[r2SCAN] Mo2La2C3 [P2_1/c]: formation energy = -0.29 eV/atom